| formula | symmetry | theory | result |
|---|---|---|---|
| CH8BeF4LiNO | P21/c | r2SCAN+rVV10 | number of 2p electrons per carbon atom in filled states 3.2; VBM-referenced center of mass of the occupied C 2p partial DOS -3.68 eV; number of 2p electrons per oxygen atom in filled states 5.1; VBM-referenced center of mass of the occupied O 2p partial DOS -2.30 eV; number of 2p electrons per nitrogen atom in filled states 4.1; VBM-referenced center of mass of the occupied N 2p partial DOS -6.24 eV |
| Tl2AgMnCl6 | I4/m | r2SCAN+U+rVV10 | number of 6s electrons per thallium atom in filled states 2.0; thallium 6s band centre (filled states only, Fermi level at zero) -3.58 eV; number of 6p electrons per thallium atom in filled states 0.7; number of 4d electrons per silver atom in filled states 9.7; silver 4d band centre (filled states only, Fermi level at zero) -3.03 eV; number of 3d electrons per manganese atom in filled states 5.1 |
| Ac6AsP5 | C2/m | r2SCAN+rVV10 | number of 6d electrons per actinium atom in filled states 1.9; number of 5f electrons per actinium atom in filled states 0.4; VBM-referenced center of mass of the occupied Ac 5f partial DOS -2.16 eV; number of 4s electrons per arsenic atom in filled states 1.5; VBM-referenced center of mass of the occupied As 4s partial DOS -9.17 eV; number of 4p electrons per arsenic atom in filled states 3.8 |
| Rb2BeF4 | Pnma | DFT (r2SCAN) | number of 4p electrons per rubidium atom in filled states 5.9; VBM-referenced center of mass of the occupied Rb 4p partial DOS -6.71 eV; number of 2p electrons per fluorine atom in filled states 5.7; VBM-referenced center of mass of the occupied F 2p partial DOS -1.03 eV |
| YScAgAu | P4mm | DFT (r2SCAN) | number of 4d electrons per yttrium atom in filled states 2.2; yttrium 4d band centre (filled states only, Fermi level at zero) -2.19 eV; number of 3d electrons per scandium atom in filled states 1.8; scandium 3d band centre (filled states only, Fermi level at zero) -2.09 eV; number of 4d electrons per silver atom in filled states 9.7; silver 4d band centre (filled states only, Fermi level at zero) -5.23 eV |
| K2FePuO6 | Fm-3m | r2SCAN+U | number of 3p electrons per potassium atom in filled states 5.9; VBM-referenced center of mass of the occupied K 3p partial DOS -11.12 eV; number of 3d electrons per iron atom in filled states 5.6; VBM-referenced center of mass of the occupied Fe 3d partial DOS -5.65 eV; number of 6d electrons per plutonium atom in filled states 1.7; VBM-referenced center of mass of the occupied Pu 6d partial DOS -3.09 eV |
| La6AuZn5 | Immm | DFT (r2SCAN) | number of 3d electrons per zinc atom in filled states 9.9; zinc 3d band centre (filled states only, Fermi level at zero) -7.19 eV |
| Cs3Ac3USe8 | R-3m | r2SCAN+rVV10 | number of 5f electrons per uranium atom in filled states 2.9; VBM-referenced center of mass of the occupied U 5f partial DOS -0.59 eV; number of 4p electrons per selenium atom in filled states 4.7; VBM-referenced center of mass of the occupied Se 4p partial DOS -1.96 eV |